Simulation summary

V3O5F (space group Pc)
functional: r2SCAN+U+rVV10 fit to orders
magnon band width W_mag (fit to spin configurations): 210 meV
Curie–Weiss temperature ΘCW from exchange parameters fitted to magnetic orderings: 200 K
spin-wave stiffness D from energy mapping: 147 meV Å²

WO2 (space group P4_2/mnm)
functional: r2SCAN+U
highest magnetic moment on any atom: 1.01 μB
magnetization: 0.67 T
magnitude of the spin polarization at the Fermi level: 100 %

Mn2Co2C (space group P4/mmm)
functional: a learned potential, which relaxed it where DFT didn't
volume after relaxation with a machine-learning potential only: 10.88 Å³/atom
ML-potential formation energy at its own relaxed geometry: 0.018 eV atom⁻¹
MLIP hull distance at the MLIP-optimized geometry: 95 meV atom⁻¹

Sr3Fe2O5 (space group Immm), double counting: following, kelvin: 600
functional: PBEsol+DMFT at 600 K
magnetic-ion contribution to the states at the poorer edge of that gap: 63 %

CaCuAs2 (space group P4/nmm)
functional: DFT-r2SCAN
cell volume per atom: 19.7 Å³/atom

CsNbN2 (space group Fd-3m)
functional: DFT-HSE06
calculated Eg^dir: 2.61 eV

ZrVF6 (space group Fm-3m)
functional: DFT-r2SCAN
incompressibility: 84 GPa

LiCu3Se3 (space group I4/mmm)
functional: r2SCAN+rVV10
net magnetization: 0.00 μB/atom

OsBe3 (space group Fm-3m)
functional: DFT-r2SCAN
net magnetization: 0.00 μB/atom

K3PS4 (space group I-43m)
functional: DFT-r2SCAN
net magnetization: 0.00 μB/atom

NpNiSi (space group Pnma)
functional: DFT-r2SCAN
net magnetization: 0.00 μB/atom

(S4)(PF6)2 (space group P-1)
functional: DFT-r2SCAN
ΔEf: -2.11 eV atom⁻¹

K2Cu3PSe (space group R3m)
functional: DFT-HSE06
cell volume per atom: 28.3 Å³/atom

TlYS2 (space group P-3m1)
functional: DFT-r2SCAN
net magnetization: 0.00 μB/atom

Na4Ni5O10 (space group C2/m)
functional: r2SCAN+U
remark: the magnetic order is undecided
net magnetization: 0.00 μB/atom

cubic perovskite KVF3, transition: Néel
functional: r2SCAN+U fit to orders
Curie–Weiss temperature ΘCW from exchange parameters fitted to magnetic orderings: -142 K
magnon band width W_mag (fit to spin configurations): 24 meV
magnon velocity vm by energy-mapping analysis: 8.7 km/s
lab value: Curie-Weiss temperature = -220 K (cubic perovskite, magnetic susceptibility)